{"compound": "Sn substituting for Ge or Si at the Si0.75Ge0.25/Si(001) heterointerface", "system": "1.69·10¹⁴ at./cm²", "method": "HSE06 hybrid DFT", "remark": "the alloy is an ordered stand-in", "segregation energy (from the interior of Si) [eV]": -0.02, "segregation energy (from the interior of Si0.75Ge0.25) [eV]": 0.00, "partition energy (inside Si0.75Ge0.25 less inside Si) [eV]": -0.02, "shift of the band offsets (Si0.75Ge0.25 less Si) [eV]": 0.00}
{"compound": "Si-for-Ga substitution at the NiAl/GaAs interface, NiAl(001) ∥ GaAs(001)", "system": "1.56·10¹⁴ at./cm²", "method": "r2SCAN meta-GGA", "remark": "the reference site may not be converged; a lone dopant may differ; an idealized interface; this method failed its lab check on Si and Ge", "segregation energy (from the interior of GaAs) [eV]": -0.76}
{"compound": "substitutional Zn on the Si site at the GaP/Si(001) interface", "system": "1.69·10¹⁴ at./cm²", "method": "HSE06 hybrid DFT", "segregation energy (from the interior of Si) [eV]": -0.94}
{"compound": "P segregated at the SiO2/Si(001) interface on the Si site, abrupt interface model", "system": "1.69·10¹⁴ at./cm²", "method": "r2SCAN meta-GGA", "remark": "an idealized interface; this method failed its lab check", "segregation energy (from the interior of Si) [eV]": -0.22}
{"compound": "Sb in place of Si at the interface of Er3Si5(0001) on Si(111)", "system": "0.65×10¹⁴ per cm²", "method": "r2SCAN meta-GGA", "remark": "an idealized interface; this method failed its lab check", "segregation energy (from the interior of Si) [eV]": -0.68, "segregation energy (from the interior of Er3Si5) [eV]": 0.28}
{"compound": "Al in place of Si at the interface of MoSi2(001) on Si(110)", "system": "0.8×10¹⁴ per cm²", "method": "r2SCAN meta-GGA", "remark": "the contact is strongly strained; the reference site may not be converged; an idealized interface; this method failed its lab check", "segregation energy (from the interior of Si) [eV]": -1.51, "segregation energy (from the interior of MoSi2) [eV]": -0.49}
{"compound": "Zr in place of Ti at the interface of TiSi(111) on Si(001)", "system": "1.12×10¹⁴ per cm²", "method": "HSE06 hybrid DFT", "remark": "an idealized interface; the same calculation in r2SCAN failed its lab check", "segregation energy (from the interior of TiSi) [eV]": -0.43, "shift of the electron barrier (doped less clean) [eV]": -0.01}
{"compound": "TiGe2(010)/Ge(001) contact with C dopant atoms on interfacial Ge sites", "system": "1.24·10¹⁴ at./cm²", "method": "HSE06 hybrid DFT", "remark": "another sort of site lies lower; the contact is strongly strained; an idealized interface; the same calculation in r2SCAN failed its lab check", "segregation energy (from the interior of Ge) [eV]": -1.92, "segregation energy (from the interior of TiGe2) [eV]": -2.98, "partition energy (inside TiGe2 less inside Ge) [eV]": 1.06}
{"compound": "substitutional Sb at the SiO2/Si(001) interface, Si site, dimer model", "system": "1.69·10¹⁴ at./cm²", "method": "r2SCAN meta-GGA", "remark": "a nearly equal site gives another shift; an idealized interface; this method failed its lab check", "segregation energy (from the interior of Si) [eV]": -0.03}
{"compound": "Zn_Ga at the interface of Al(001) with As-terminated GaAs(001)", "system": "1.56·10¹⁴ at./cm²", "method": "HSE06 hybrid DFT", "remark": "the reference site may not be converged; an idealized interface; the same calculation in r2SCAN failed its lab check on Si and Ge", "segregation energy (from the interior of GaAs) [eV]": -0.54}
{"compound": "NiGe(101)/Ge(111) contact with N dopant atoms on interfacial Ge sites", "system": "1.79·10¹⁴ at./cm²", "method": "HSE06 hybrid DFT", "remark": "another sort of site lies lower; an idealized interface; the same calculation in r2SCAN failed its lab check", "segregation energy (from the interior of Ge) [eV]": -2.15, "segregation energy (from the interior of NiGe) [eV]": -2.56, "partition energy (inside NiGe less inside Ge) [eV]": 0.41}
{"compound": "interfacial In occupying an Ge-or-Si site in the NiSi0.5Ge0.5(010)/Si0.5Ge0.5(001) contact", "system": "1.62·10¹⁴ at./cm²", "method": "HSE06 hybrid DFT", "remark": "an idealized interface; the same calculation in r2SCAN failed its lab check", "segregation energy (from the interior of Si0.5Ge0.5) [eV]": -1.14, "segregation energy (from the interior of NiSi0.5Ge0.5) [eV]": -0.20, "partition energy (inside NiSi0.5Ge0.5 less inside Si0.5Ge0.5) [eV]": -0.94, "shift of the electron barrier (doped less clean) [eV]": 0.05}